Simulation summary

Q: What does r²SCAN give for ordered Hf₀.₅Ti₀.₅PdW in Imm2, #44 (remark: without LO-TO splitting)?
A: The highest zone-center phonon is 292 cm-1.

Task: estimate the GGA-PBEsol result for ordered In₀.₅Ga₁.₅NAs in P3m1, #156 (remark: without LO-TO splitting).
Answer: highest zone-center phonon 597 cm-1

Task: estimate the r²SCAN result for Pb₂Ag₂SeTeF₂ in P4mm, #99 (remark: without LO-TO splitting).
Answer: highest zone-center phonon 243 cm-1

Task: estimate the PET-OMat-S (machine-learned potential) result for ZrV3C4 in Pmm2 (on the lattice of TiV3C4) (remark: without LO-TO splitting).
Answer: highest zone-center phonon 724 cm-1